First-principles data

rev-vdW-DF2 run on CH3C(C)CHC(C)CH adsorbed on Ru(0001) finished: nearest surface Ru distance from adsorbate C = 1.96 angstrom, r_max(C–C), adsorbate-internal bonds = 1.51 angstrom